At the hybrid DFT (HSE06) level, La4HfTi2O12 [R-3] shows a ΔE_mix vs. R-3 La4Ti3O12 and R-3 La4Hf3O12 of 10.58 meV atom⁻¹.